Computed values

## MgNi6Si6 (P6/mmm, #191)
GGA-PBE results
total magnetic moment per atom: 0.0 μB/atom

## manganese(II) telluride (MnTe) (R-3m, #166)
PW91 results
total magnetic moment per atom: 0.0 μB/atom

## EuBi3 (P4/mmm, #123), (001) plane strained biaxially by -1.5%
WC results
total magnetic moment per atom: 0.0 μB/atom

## Na2LiNi3O6 (P-1, #2), (010) plane strained biaxially by -3%
GGA-PBE results
total magnetic moment per atom: 0.2 μB/atom